Task: estimate the r2SCAN result for IrFe4MnSi2 in No. 115.
Answer: quadrupole coupling size (Ir) 37.9 MHz and highest NQR line (Ir) 19.0 MHz

Task: estimate the r2SCAN+rVV10 result for SnHg2Rb2Br8 in No. 12.
Answer: quadrupole coupling size (Hg) 421 MHz and highest NQR line (Hg) 212 MHz

Task: estimate the r2SCAN result for BiGaIr2Nb2 in No. 122.
Answer: quadrupole coupling size (Ir) 333 MHz and highest NQR line (Ir) 182 MHz

Task: estimate the r2SCAN result for VCrPd4 in P4/mmm.
Answer: quadrupole coupling size (Cr) 1.00 MHz and highest NQR line (Cr) 0.502 MHz

Q: What does r2SCAN+rVV10 give for AuLiBr4 in No. 14?
A: The quadrupole coupling size (Au) is 40.5 MHz and the highest NQR line (Au) is 21.5 MHz.

Q: What does r2SCAN give for IrNi2Hf3 in No. 65?
A: The quadrupole coupling size (Ir) is 327 MHz and the highest NQR line (Ir) is 182 MHz.

Task: estimate the r2SCAN result for Ir2MoNb in No. 123.
Answer: quadrupole coupling size (Ir) 64.6 MHz and highest NQR line (Ir) 34.4 MHz

Q: What does r2SCAN+rVV10 give for ScHgCsI6 in No. 5?
A: The quadrupole coupling size (Hg) is 258 MHz and the highest NQR line (Hg) is 132 MHz.